Calculated properties

r2SCAN+rVV10 run on Si₂₈B₆P₄O₇₅ model of BPSG with three B and two P for every 14 Si, reaction B-O + HCl → B-Cl + H-O of one molecule with one B-O bond, at one 1.37 Å bond picked for a low transition state, with the attacked B bonded to 3 O, and the leaving O to 1 B and 1 Si at an angle of 127° to the bond, at the transition state (remark: the glass is a bond-switching model; the attacked bond doesn't fully break) finished: imaginary wavenumber with the rest of the glass held still = 625 cm-1, distance from the attacked B to the leaving O = 1.52 Å, distance from the attacked B to the molecule's Cl = 2.31 Å, distance from the molecule's Cl to the transferred H = 1.64 Å, distance from the leaving O to the transferred H = 1.13 Å
r2SCAN+rVV10 run on organosilicate glass (SiCOH) with CH3/Si = 1 (Si₂₂C₂₂O₃₃H₆₆ model), reaction Si-CH3 + NH3 → Si-NH2 + CH4 of one molecule with one Si-CH3 bond, saddle-point configuration for scission of one 1.84 Å bond selected as typical, 3 O and 1 C on the attacked Si, 3 H and 1 Si on the outgoing C, whose other bonds start at 109°, 111° and 113° to it (remark: the glass is a bond-switching model) finished: imaginary wavenumber with the rest of the glass held still = 1074 cm-1, distance from the attacked Si to the leaving C = 2.55 Å, distance from the attacked Si to the molecule's N = 1.85 Å, distance from the molecule's N to the transferred H = 1.16 Å, distance from the leaving C to the transferred H = 1.55 Å
r2SCAN+rVV10 run on ZrSiO₄ in the amorphous state, reaction Si-O + H2O → Si-OH + H-O of one molecule with one Si-O bond, at one 1.62 Å bond picked for a low product, with the attacked Si bonded to 4 O, and the leaving O to 1 Si and 2 Zr at angles of 90° and 171° to the bond, at the transition state (remark: a learned potential made the glass; other bonds change too; the attacked bond doesn't fully break; a higher saddle may lie on the way) finished: imaginary wavenumber with the rest of the glass held still = 403 cm-1, distance from the attacked Si to the leaving O = 1.66 Å, distance from the attacked Si to the molecule's O = 2.96 Å, distance from the molecule's O to the transferred H = 1.58 Å, distance from the leaving O to the transferred H = 1.01 Å
r2SCAN+rVV10 run on methylated silica glass (SiCOH) with three Si atoms for every two methyl groups (simulation cell Si₂₇C₁₈O₄₅H₅₄), reaction Si-O + CH3OH → Si-OCH3 + H-O of one molecule with one Si-O bond, at one 1.63 Å bond picked for a low transition state and for a low product, with the attacked Si bonded to 4 O, and the leaving O to 2 Si at an angle of 126° to the bond, at the transition state (remark: the glass is a bond-switching model) finished: imaginary wavenumber with the rest of the glass held still = 683 cm-1, distance from the attacked Si to the leaving O = 1.98 Å, distance from the attacked Si to the molecule's O = 1.79 Å, distance from the molecule's O to the transferred H = 1.14 Å, distance from the leaving O to the transferred H = 1.28 Å
r2SCAN+rVV10 run on amorphous SiN:H containing 20 at.% hydrogen (modeled as Si₄₄N₆₂H₂₆), reaction Si-N + NH3 → Si-NH2 + H-N of one molecule with one Si-N bond, at one 1.79 Å bond picked for a low transition state and for a low product, with the attacked Si bonded to 1 H and 3 N, and the leaving N to 1 H and 2 Si at angles of 109° and 136° to the bond, at the transition state (remark: the glass is a bond-switching model) finished: imaginary wavenumber with the rest of the glass held still = 1189 cm-1, distance from the attacked Si to the leaving N = 2.09 Å, distance from the attacked Si to the molecule's N = 1.88 Å, distance from the molecule's N to the transferred H = 1.23 Å, distance from the leaving N to the transferred H = 1.38 Å
r2SCAN+rVV10 run on amorphous Al2SiO5, reaction Si-O + NH3 → Si-NH2 + H-O of one molecule with one Si-O bond, at one 1.57 Å bond picked for a low transition state, with the attacked Si bonded to 4 O, and the leaving O to 1 Si and 1 Al at an angle of 147° to the bond, at the transition state (remark: a learned potential made the glass; other bonds change too; the attacked bond doesn't fully break) finished: imaginary wavenumber with the rest of the glass held still = 213 cm-1, distance from the attacked Si to the leaving O = 1.68 Å, distance from the attacked Si to the molecule's N = 2.33 Å, distance from the molecule's N to the transferred H = 1.76 Å, distance from the leaving O to the transferred H = 1.01 Å
r2SCAN+rVV10 run on Zn₂SiO₄ in the amorphous state, reaction Zn-O + H2O → Zn-OH + H-O of one molecule with one Zn-O bond, at one 1.96 Å bond picked as typical, with the attacked Zn bonded to 4 O, and the leaving O to 1 Si and 2 Zn at angles of 113° and 121° to the bond, at the transition state (remark: a learned potential made the glass; other bonds change too) finished: imaginary wavenumber with the rest of the glass held still = 330 cm-1, distance from the attacked Zn to the leaving O = 2.00 Å, distance from the attacked Zn to the molecule's O = 2.06 Å, distance from the molecule's O to the transferred H = 1.12 Å, distance from the leaving O to the transferred H = 1.29 Å
r2SCAN+rVV10 run on hydrogenated amorphous silicon carbide (SiC:H) with 42% H (modelled as Si40C44H60), reaction Si-Si + HCl → Si-Cl + H-Si of one molecule with one Si-Si bond, at one 2.4 Å bond picked as typical, with the attacked Si bonded to 1 H, 1 C and 2 Si, and the leaving Si to 3 C and 1 Si at angles of 89°, 111° and 119° to the bond, at the transition state (remark: the glass is a bond-switching model; other bonds change too; the highest of 2 saddles) finished: imaginary wavenumber with the rest of the glass held still = 25 cm-1, distance from the attacked Si to the leaving Si = 3.12 Å, distance from the attacked Si to the molecule's Cl = 2.74 Å, distance from the molecule's Cl to the transferred H = 2.67 Å, distance from the leaving Si to the transferred H = 1.72 Å
r2SCAN+rVV10 run on amorphous As2Se3, reaction As-Se + H2O → As-OH + H-Se of one molecule with one As-Se bond, at one 2.5 Å bond picked as typical, with the attacked As bonded to 3 Se, and the leaving Se to 2 As at an angle of 88° to the bond, at the transition state (remark: a learned potential made the glass; the attacked bond doesn't fully break) finished: imaginary wavenumber with the rest of the glass held still = 915 cm-1, distance from the attacked As to the leaving Se = 2.85 Å, distance from the attacked As to the molecule's O = 1.92 Å, distance from the molecule's O to the transferred H = 1.37 Å, distance from the leaving Se to the transferred H = 1.68 Å
r2SCAN+rVV10 run on a-SiOCN containing 11 at.% H (Si₄₀O₄₀N₁₈C₁₀H₁₄ cell), reaction Si-N + H2O → Si-OH + H-N of one molecule with one Si-N bond, at one 1.73 Å bond picked as typical, with the attacked Si bonded to 2 O, 1 N and 1 C, and the leaving N to 3 Si at angles of 116° and 118° to the bond, at the transition state (remark: the glass is a bond-switching model; the attacked bond doesn't fully break; a higher saddle may lie on the way) finished: imaginary wavenumber with the rest of the glass held still = 562 cm-1, distance from the attacked Si to the leaving N = 1.88 Å, distance from the attacked Si to the molecule's O = 1.97 Å, distance from the molecule's O to the transferred H = 1.34 Å, distance from the leaving N to the transferred H = 1.17 Å
r2SCAN+rVV10 run on amorphous hydrogenated silicon carbonitride (a-SiCN:H) containing 39 at.% hydrogen (Si₃₆N₂₂C₂₈H₅₄ model), reaction Si-CH3 + H2S → Si-SH + CH4 of one molecule with one Si-CH3 bond, saddle-point configuration for scission of one 1.86 Å bond selected as typical, 2 N and 2 C on the attacked Si, 3 H and 1 Si on the outgoing C, whose other bonds start at 110°, 111° and 112° to it (remark: the glass is a bond-switching model) finished: imaginary wavenumber with the rest of the glass held still = 282 cm-1, distance from the attacked Si to the leaving C = 2.24 Å, distance from the attacked Si to the molecule's S = 2.84 Å, distance from the molecule's S to the transferred H = 1.97 Å, distance from the leaving C to the transferred H = 1.21 Å
r2SCAN+rVV10 run on amorphous hydrogenated silicon carbonitride (a-SiCN:H) containing 21 at.% hydrogen (Si₄₆N₃₂C₂₆H₂₈ model), reaction Si-H + HF → Si-F + H2 of one molecule with one Si-H bond, at one 1.49 Å bond picked for a low transition state, with the attacked Si bonded to 1 H, 1 N and 2 C, and the leaving H to 1 Si, at the transition state (remark: the glass is a bond-switching model; other bonds change too; the highest of 2 saddles; a higher saddle may lie on the way) finished: imaginary wavenumber with the rest of the glass held still = 282 cm-1, distance from the attacked Si to the leaving H = 1.83 Å, distance from the attacked Si to the molecule's F = 3.60 Å, distance from the molecule's F to the transferred H = 1.29 Å, distance from the leaving H to the transferred H = 0.90 Å
r2SCAN+rVV10 run on densified glassy SiO₂, reaction Si-O + HF → Si-F + H-O of one molecule with one Si-O bond, at the saddle point, for one site chosen for a low-lying TS (bond length 1.65 Å, attacked Si neighbors: 4 O, leaving O neighbors: 2 Si, Si–O–Si angle: 123°) (remark: the glass is a bond-switching model) finished: imaginary wavenumber with the rest of the glass held still = 320 cm-1, distance from the attacked Si to the leaving O = 1.79 Å, distance from the attacked Si to the molecule's F = 1.94 Å, distance from the molecule's F to the transferred H = 1.03 Å, distance from the leaving O to the transferred H = 1.43 Å
r2SCAN+rVV10 run on amorphous SiOₓ with x = 1.5 (modelled as Si44O66), reaction Si-O + H2O → Si-OH + H-O of one molecule with one Si-O bond, at one 1.63 Å bond picked as typical, with the attacked Si bonded to 4 O, and the leaving O to 2 Si at an angle of 156° to the bond, at the transition state (remark: the glass is a bond-switching model) finished: imaginary wavenumber with the rest of the glass held still = 424 cm-1, distance from the attacked Si to the leaving O = 1.97 Å, distance from the attacked Si to the molecule's O = 1.80 Å, distance from the molecule's O to the transferred H = 1.28 Å, distance from the leaving O to the transferred H = 1.12 Å
r2SCAN+rVV10 run on a-SiBCN containing 8 at.% H (Si₂₈B₂₄N₅₄C₈H₁₀ cell), reaction B-C + H2O → B-OH + H-C of one molecule with one B-C bond, at one 1.55 Å bond picked as typical, with the attacked B bonded to 2 N and 1 C, and the leaving C to 2 B and 2 Si at angles of 99°, 111° and 118° to the bond, at the transition state (remark: the glass is a bond-switching model) finished: imaginary wavenumber with the rest of the glass held still = 1054 cm-1, distance from the attacked B to the leaving C = 1.84 Å, distance from the attacked B to the molecule's O = 1.55 Å, distance from the molecule's O to the transferred H = 1.35 Å, distance from the leaving C to the transferred H = 1.31 Å
r2SCAN+rVV10 run on fluorinated silica glass (SiOF) at 7 at.% F (simulated as Si₃₆F₈O₆₈), reaction Si-F + H2O → Si-OH + HF of one molecule with one Si-F bond, at one 1.58 Å bond picked as typical, with the attacked Si bonded to F at 1.58, O at 1.60, O at 1.62 and O at 1.62 Å, and the leaving F to 1 Si, at the transition state (remark: the glass is a bond-switching model) finished: imaginary wavenumber with the rest of the glass held still = 619 cm-1, distance from the attacked Si to the leaving F = 1.98 Å, distance from the attacked Si to the molecule's O = 1.74 Å, distance from the molecule's O to the transferred H = 1.12 Å, distance from the leaving F to the transferred H = 1.27 Å
r2SCAN+rVV10 run on amorphous LaAlO3, reaction La-O + NH3 → La-NH2 + H-O of one molecule with one La-O bond, at one 2.33 Å bond picked as typical, with the attacked La bonded to 7 O, and the leaving O to 1 Al and 2 La at angles of 98° and 131° to the bond, at the transition state (remark: a learned potential made the glass; other bonds change too) finished: imaginary wavenumber with the rest of the glass held still = 325 cm-1, distance from the attacked La to the leaving O = 2.65 Å, distance from the attacked La to the molecule's N = 2.66 Å, distance from the molecule's N to the transferred H = 1.30 Å, distance from the leaving O to the transferred H = 1.16 Å
r2SCAN+rVV10 run on Si₃N₄ in the amorphous state, reaction Si-N + HF → Si-F + H-N of one molecule with one Si-N bond, saddle-point configuration, one Si–N bond (1.66 Å) picked for low saddle-point energy, attacked Si bound to 4 N, leaving N shared by 3 Si, angles of 113° and 121° with this bond (remark: a learned potential made the glass; the attacked bond doesn't fully break) finished: imaginary wavenumber with the rest of the glass held still = 823 cm-1, distance from the attacked Si to the leaving N = 1.71 Å, distance from the attacked Si to the molecule's F = 1.94 Å, distance from the molecule's F to the transferred H = 1.08 Å, distance from the leaving N to the transferred H = 1.49 Å
r2SCAN+rVV10 run on organosilicate glass (SiCOH) with one methyl group to three Si (modelled as Si30C10O55H30), reaction Si-O + HCl → Si-Cl + H-O of one molecule with one Si-O bond, at one 1.62 Å bond picked for a low transition state, with the attacked Si bonded to 4 O, and the leaving O to 2 Si at an angle of 122° to the bond, at the transition state (remark: the glass is a bond-switching model) finished: imaginary wavenumber with the rest of the glass held still = 99 cm-1, distance from the attacked Si to the leaving O = 1.77 Å, distance from the attacked Si to the molecule's Cl = 2.65 Å, distance from the molecule's Cl to the transferred H = 1.67 Å, distance from the leaving O to the transferred H = 1.10 Å
r2SCAN+rVV10 run on Y₂O₃ in the amorphous state, reaction Y-O + H2O → Y-OH + H-O of one molecule with one Y-O bond, at one 2.27 Å bond picked for a low product and as typical, with the attacked Y bonded to 7 O, and the leaving O to 4 Y at angles of 93°, 123° and 133° to the bond, at the transition state (remark: a learned potential made the glass; other bonds change too; the attacked bond doesn't fully break) finished: imaginary wavenumber with the rest of the glass held still = 549 cm-1, distance from the attacked Y to the leaving O = 2.38 Å, distance from the attacked Y to the molecule's O = 2.44 Å, distance from the molecule's O to the transferred H = 1.15 Å, distance from the leaving O to the transferred H = 1.32 Å
r2SCAN+rVV10 run on ZrO₂ in the amorphous state, reaction Zr-O + H2 → Zr-H + H-O of one molecule with one Zr-O bond, transition-state structure, one representative bond of initial length 2.02 Å between the attacked Zr (bound to 7 O) and the departing O (bound to 3 Zr, at 107° and 145° to the bond) (remark: a learned potential made the glass; other bonds change too; the attacked bond doesn't fully break) finished: imaginary wavenumber with the rest of the glass held still = 139 cm-1, distance from the attacked Zr to the leaving O = 2.08 Å, distance from the attacked Zr to the molecule's attacking H = 2.51 Å, distance from the molecule's attacking H to the transferred H = 1.75 Å, distance from the leaving O to the transferred H = 0.98 Å